hydroxylated monoclinic HfO₂(1̄11) (2.3 terminal and 2.3 bridging OH per nm²) with OH replaced by F at 3.1 per nm², recoil ejection of Hf from the surface, kick along the outward normal to the Hf atom, which has 6 Hf-O and 1 Hf-F bonds to the surface and lies 2.01 Å below the highest atom, 1.31 nm² cell at 0 K, one trajectory after a recoil of 24.01 eV, the departing fragment being the kicked atoms with any ligands that hung on them, less any that have broken away
functional: r2SCAN molecular dynamics
E⊥ of the departing fragment at 124.3 fs: 1.72 eV
E⊥ of the departing fragment at 163.87 fs: 2.25 eV
E⊥ of the departing fragment at 193.87 fs: 2.20 eV
E⊥ of the departing fragment at 225.98 fs: 1.58 eV

HCl-modified H-Si(111) (originally one H on each top Si, 3.5 HCl/nm² added), recoil ejection of Cl from the surface, kick along the outward normal to the Cl atom, which has 1 Cl-Si bond to the surface and is outermost, 1.15 nm² cell at 0 K, one trajectory after a recoil of 4.271 eV, the departing fragment being the kicked atoms with any ligands that hung on them, less any that have broken away
functional: r2SCAN molecular dynamics
E⊥ of the departing fragment at 10.65 fs: 3.71 eV
E⊥ of the departing fragment at 23.34 fs: 2.53 eV
E⊥ of the departing fragment at 38.74 fs: 1.28 eV
E⊥ of the departing fragment at 71.74 fs: 0.06 eV
E⊥ of the departing fragment at 124.54 fs: 0.04 eV
E⊥ of the departing fragment at 210.34 fs: 0.07 eV

fluorinated α-Al2O3(0001), with 15.3 bridging F per nm², then modified (O replaced by 2 F: 0.7 per nm²), recoil ejection of AlF from the surface, outward-normal kick to the whole AlF group incl. shared ligands, 2 Al-O, 3 Al-F and 1 F-Al bonds to the surface, Al 3.50 Å below the highest atom, 1.37 nm² cell, 0 K, one trajectory, 13.75 eV recoil, departing fragment = kicked atoms plus ligands that stayed on them, minus any that broke away
functional: r2SCAN molecular dynamics
remark: may be off, as the trajectory didn't conserve energy well
E⊥ of the departing fragment at 7.26 fs: 11.01 eV
E⊥ of the departing fragment at 15.51 fs: 7.12 eV
E⊥ of the departing fragment at 25.51 fs: 5.00 eV
E⊥ of the departing fragment at 38.58 fs: 3.29 eV
E⊥ of the departing fragment at 52.34 fs: 2.32 eV
E⊥ of the departing fragment at 67.35 fs: 3.14 eV